1. P21/c As2Se3(010) on P21/m TiS3(001): r²SCAN+rVV10 with HSE06 band edges valence offset (film less substrate) 0.186 eV, conduction offset (film less substrate) 1.06 eV
2. hexagonal BN(0001)/hexagonal WSe2(0001) heterojunction, fit 2: r²SCAN+rVV10 with HSE06 band edges valence offset (film less substrate) -1.78 eV, conduction offset (film less substrate) 2.33 eV
3. hexagonal Li3As(0001)/monoclinic BiVO4(010) heterojunction: r²SCAN+rVV10 with HSE06 band edges valence offset (film less substrate) 2.70 eV, conduction offset (film less substrate) 0.644 eV
4. hexagonal GaN(11-20)/hexagonal AgCoO2(0001) heterojunction: r²SCAN+rVV10 with HSE06 band edges valence offset (film less substrate) -1.34 eV, conduction offset (film less substrate) -0.931 eV
5. hexagonal ZnS(10-10) [4H polytype]/wurtz-stannite Cu2ZnSiS4(010) heterojunction: r²SCAN+rVV10 with HSE06 band edges valence offset (film less substrate) -0.653 eV, conduction offset (film less substrate) 0.0887 eV
6. rhombohedral GeSb2Te4(0001)/tetragonal NaMgAs(001) heterojunction: r²SCAN+rVV10 with HSE06 band edges valence offset (film less substrate) -0.162 eV, conduction offset (film less substrate) -1.69 eV
7. Fm-3m NaF(100) on Pm-3m RbCaF3(100): r²SCAN+rVV10 with HSE06 band edges valence offset (film less substrate) 0.341 eV, conduction offset (film less substrate) 0.460 eV
8. cubic AlP(110)/cubic C(110) heterojunction: r²SCAN+rVV10 with HSE06 band edges valence offset (film less substrate) -0.330 eV, conduction offset (film less substrate) -3.37 eV